First-principles data

Q: What does RPBE//rev-vdW-DF2 give for the reaction AlCl3* → AlCl2* + Cl* on Al/Co-terminated CoAl(110) precovered with 6.6 Cl per nm² (0.91 nm² cell) (remark: the saddle has no imaginary mode on a rigid slab; the layer rearranges into a higher form than its reference, and a lower one may exist; any barrier to entering the layer is left out)?
A: The energy of the transition state relative to the gas-phase reactant is 1.26 eV.

Q: What does r²SCAN+rVV10//rev-vdW-DF2 give for the surface reaction (CH3)2NNH2(ads) → N(CH3)2(ads) + NH2(ads) on C2H5-covered Ru(0001) (4.9 C2H5 per nm²) (A = 1.02 nm²) (remark: the same calculation in rev-vdW-DF2 missed its lab check on clean surfaces' barriers; the layer has a lower arrangement that the search missed; the barrier may be too high, as the path starts above the reactants' lowest state; the search may have missed a lower arrangement of the layer; any barrier to entering the layer is left out)?
A: The energy of the transition state relative to the gas-phase reactant is -0.25 eV.

Q: What does optB88-vdW//rev-vdW-DF2 give for the elementary step (CH3)2NNH2* → CH3N(CH2)NH2* + H* on Rh(111) precovered with 1.9 cyclopentadienyl groups per nm² (A = 1.57 nm²) (remark: the same calculation in rev-vdW-DF2 missed its lab check on clean surfaces' barriers; any barrier to entering the layer is left out)?
A: The energy of the transition state relative to the gas-phase reactant is -0.51 eV.

Task: estimate the optB88-vdW//rev-vdW-DF2 result for the surface reaction H2O_ads → OH_ads + H_ads on Mo(110) with 3.6 × 10¹⁴ cm⁻² of preadsorbed PF3 (A = 1.12 nm²) (remark: the same calculation in rev-vdW-DF2 missed its lab check on clean surfaces' barriers; any barrier to entering the layer is left out).
Answer: energy of the transition state relative to the gas-phase reactant -0.57 eV

Task: estimate the rev-vdW-DF2 result for the reaction Ir(hfac)(CO)2* → Ir(CO)2* + hfac* on Ir(211) precovered with 7.7 NH per nm² (1.82 nm² cell, hfac: hexafluoroacetylacetonate) (remark: this method missed its lab check on clean surfaces' barriers; the barrier may be far too high, as the path may not begin at the reactant's lowest pose; DFT didn't follow the whole path).
Answer: energy of the transition state relative to the gas-phase reactant -0.89 eV

Task: estimate the rev-vdW-DF2 result for dissociation of adsorbed WOF4 into WOF3* and F* on Si-terminated WSi2(112) (tetragonal phase) bearing 3.2 N(CH3)2 per nm² (A = 1.24 nm²) (remark: this method missed its lab check on clean surfaces' barriers; any barrier to entering the layer is left out; DFT didn't follow the whole path).
Answer: energy of the transition state relative to the gas-phase reactant -0.17 eV

Task: estimate the r²SCAN+rVV10//rev-vdW-DF2 result for the reaction NiCp(NO)* → Ni(NO)* + (Cp)* on Si-terminated NiSi2(111) precovered with 5.2 I per nm² (A = 1.15 nm²) (remark: the same calculation in rev-vdW-DF2 missed its lab check on clean surfaces' barriers).
Answer: energy of the transition state relative to the gas-phase reactant -0.17 eV

Task: estimate the RPBE//rev-vdW-DF2 result for the reaction Si2Cl6* → 2 SiCl3* on Si-terminated C54-TiSi2(111) precovered with 3.3 (Cp) per nm² (1.82 nm² cell) (remark: only an estimate, as no saddle converged).
Answer: energy of the transition state relative to the gas-phase reactant 2.90 eV

Task: estimate the RPBE//rev-vdW-DF2 result for the reaction SiHCl3* → SiHCl2* + Cl* on Si-terminated tetragonal MoSi2(112) precovered with 16.9 Si per nm² (1.24 nm² cell) (remark: the layer has a lower arrangement that the search missed; the surface itself rearranges; counts from the reactant's rearranged layer; the top may be too high, as its layer is in a higher form than the reactant's).
Answer: energy of the transition state relative to the gas-phase reactant 0.97 eV and energy of the transition state less that on the clean surface, both relative to the gas -0.06 eV

Task: estimate the optB88-vdW//rev-vdW-DF2 result for the reaction Si3H8* → SiH3SiHSiH3* + H* on Ni/Si-terminated NiSi(111) precovered with 2.6 PF3 per nm² (1.16 nm² cell) (remark: the same calculation in rev-vdW-DF2 missed its lab check on clean surfaces' barriers; any barrier to entering the layer is left out).
Answer: energy of the transition state relative to the gas-phase reactant -0.26 eV

Q: What does r²SCAN+rVV10//rev-vdW-DF2 give for adsorbed Ti(CH3)Cl3 splitting into adsorbed TiCl3 and adsorbed CH3 on the Al-terminated (110) facet of Al3Ti, precovered with 5.7 C2H5 nm⁻² (A = 1.4 nm²) (remark: the same calculation in rev-vdW-DF2 missed its lab check on clean surfaces' barriers; the program warned about an electronic state; the layer rearranges into a higher form than its reference, and a lower one may exist; a lower path may have been missed; only an estimate, as no saddle converged)?
A: The energy of the transition state relative to the gas-phase reactant is 1.35 eV.

Task: estimate the optB88-vdW//rev-vdW-DF2 result for the reaction RhF6* → RhF5* + F* on Si-terminated MnP-type RhSi(011) (axes b < a < c) precovered with 10.1 F per nm² (A = 1.58 nm²) (remark: the same calculation in rev-vdW-DF2 missed its lab check on clean surfaces' barriers; the layer has a lower arrangement that the search missed; the saddle has no imaginary mode on a rigid slab; a structure isn't fully relaxed; the surface itself rearranges; the layer rearranges into a higher form than its reference, and a lower one may exist; may include a further rebuilding of the surface; any barrier to entering the layer is left out).
Answer: energy of the transition state relative to the gas-phase reactant -5.57 eV

Task: estimate the RPBE//rev-vdW-DF2 result for the reaction Pt(CH3)2(CO)2* → Pt(CH2)(CH3)(CO)2* + H* on Si-terminated PtSi(011) (axes b < a < c) precovered with 3.8 N(CH3)2 per nm² (1.58 nm² cell).
Answer: energy of the transition state relative to the gas-phase reactant 2.62 eV and energy of the transition state less that on the clean surface, both relative to the gas 2.00 eV